Computed values

At the GGA-PBEsol level, the (010) surface of Bi5Sb7 [Cm] (19.9 Å film) shows a γ_surf of 0.46 J m⁻².
At the GGA-PBEsol level, Ge₃C (112̄0) [R3̄m, no. 166] (5.4 Å thin film) shows a γ_surf of 0.53 J m⁻².
According to WC, Rb₂AgAuH₆ (100) [I4/mmm, no. 139] (5.8 Å thin film) (remark: doubtful: it includes the strain energy of another functional's geometry) has a γ_surf of 0.17 J m⁻².
According to BEEF-vdW, Ba₂IrO₃ (100) [Immm, no. 71] (7.7 Å thin film) (remark: doubtful: it includes the strain energy of another functional's geometry) has a γ_surf of 0.97 J m⁻².
At the GGA-PBEsol level, MgY₂GeO₆ (112̄0) [R3̄, no. 148] (8.1 Å thin film) shows a γ_surf of 1.18 J m⁻².
At the vdW-DF-C09 level, Cs₂Po₅ (001) [C2/m, no. 12] (15.9 Å thin film) (remark: doubtful: it includes the strain energy of another functional's geometry) shows a γ_surf of 0.32 J m⁻².
According to HSE, Mg₄Rh₂SnGe (112̄0) [P6̄m2, no. 187] (11.0 Å thin film) (remark: doubtful: it includes the strain energy of another functional's geometry) has a γ_surf of 1.14 J m⁻².
At the r²SCAN level, the (100) surface of CaSnO3 [Pnma] (5.7 Å film) shows a γ_surf of 1.33 J m⁻².
According to GGA-PBEsol, SrRh₂B₂ (010) [Fddd, no. 70] (4.7 Å thin film) has a γ_surf of 1.63 J m⁻².
At the GAM level, Mg₄Pd₃Au (112̄0) [R3̄m, no. 166] (11.2 Å thin film) (remark: doubtful: it includes the strain energy of another functional's geometry) shows a γ_surf of 1.11 J m⁻².
At the HSE level, TiRu₂Pt₂Al₃ (110) [P4mm, no. 99] (10.9 Å thin film) (remark: doubtful: it includes the strain energy of another functional's geometry) shows a γ_surf of 1.93 J m⁻².
According to GGA-PBEsol, the (100) surface of VMo4 [C2/m] (6.3 Å film) has a γ_surf of 3.30 J m⁻².
According to r²SCAN, 3R-calcium digermanide (112̄0) (7.9 Å thin film) has a γ_surf of 1.02 J m⁻².
At the r2SCAN+D3(BJ) level, PdAl₃ (100) [Pnma, no. 62] (13.4 Å thin film) shows a γ_surf of 1.78 J m⁻².
According to GAM, Zr₄TiZn (101) [P4/mmm, no. 123] (6.0 Å thin film) (remark: doubtful: it includes the strain energy of another functional's geometry) has a γ_surf of 2.13 J m⁻².
At the r²SCAN level, the (110) surface of BaPdZn2 [Cmcm] (11.8 Å film) shows a γ_surf of 0.82 J m⁻².
According to MACE-MPA-0 (machine-learned potential), TiCo₂NiSi₂ (100) [Pmn2₁, no. 31] (7.2 Å thin film) has a γ_surf of 2.41 J m⁻².
At the PET-OMAD-S (machine-learned potential) level, Ba₂As (100) [I4/mmm, no. 139] (12.3 Å thin film) shows a γ_surf of 0.29 J m⁻².
According to TM, Sc₂Co₂Si (100) [Immm, no. 71] (3.8 Å thin film) (remark: doubtful: it includes the strain energy of another functional's geometry) has a γ_surf of 2.13 J m⁻².
At the GGA-PBEsol level, the (100) surface of NbFeNi2 [I4/mmm] (5.4 Å film) shows a γ_surf of 2.78 J m⁻².
According to GGA-PBEsol, MgMoN₂ (112̄0) [P6₃/mmc, no. 194] (7.2 Å thin film) has a γ_surf of 3.42 J m⁻².
At the HSE level, the (001) surface of SrGeSe3 [C2/m] (14.1 Å film) (remark: doubtful: it includes the strain energy of another functional's geometry) shows a γ_surf of 0.14 J m⁻².
According to WC, the (110) surface of Ti2NbIn [P4/mmm] (9.4 Å film) (remark: doubtful: it includes the strain energy of another functional's geometry) has a γ_surf of 1.88 J m⁻².
At the GGA-PBEsol level, the (010) surface of PbSnS2 [C2/m] (4.1 Å film) shows a γ_surf of 0.22 J m⁻².
According to SCAN+rVV10, RbAg₂Cl₃ (010) [Immm, no. 71] (8.2 Å thin film) (remark: doubtful: it includes the strain energy of another functional's geometry) has a γ_surf of 0.28 J m⁻².
According to r2SCAN+D3(BJ)-ATM, the (010) surface of Sr2ZnGeN [P21/m] (9.4 Å film) has a γ_surf of 1.07 J m⁻².
According to HSE, the (010) face of SnS (tin(II) sulfide) [P2₁2₁2₁, no. 19] (8.9 Å thin film) has a γ_surf of 0.23 J m⁻².
At the r²SCAN level, the (10-11) surface of SrMg2P2O8 [P-3] (3.9 Å film) shows a γ_surf of 0.60 J m⁻².
At the GGA-PBEsol level, LaRhGe (112̄0) [P6₃/mmc, no. 194] (8.5 Å thin film) shows a γ_surf of 1.32 J m⁻².
At the GGA-PBEsol level, Sc₃InGaN₅ (010) [Imm2, no. 44] (6.8 Å thin film) shows a γ_surf of 1.08 J m⁻².
According to r2SCAN+SOC, TiV₆Mo₅ (010) [Cmmm, no. 65] (19.4 Å thin film) has a γ_surf of 2.77 J m⁻².
At the HSE level, Sr₂Pt₃Zn₆ (101̄0) [P6̄2m, no. 189] (20.0 Å thin film) (remark: doubtful: it includes the strain energy of another functional's geometry) shows a γ_surf of 0.88 J m⁻².